Calculated properties

gaseous ZrMe(OMe)⁺, cation of: methoxo(methyl)zirconium | ωB97M-V//ωB97X-D3(BJ) | spin multiplicity of the lowest electronic state 2
polar orthorhombic (Pca21) HfO<sub>2</sub> with 25% Zr on the cation sites, the dopants filling adjacent cation planes in turn, normal to the a axis, stress-free, Hf24Zr8O64 cell, single domain, axis 1 the long one and 3 along the polarization as counted from fluorite | PBEsol (remark: not checked against measurements) | stiffness tensor element c<sub>44</sub> 89 GPa | stiffness tensor element c<sub>55</sub> 91 GPa | stiffness tensor element c<sub>66</sub> 131 GPa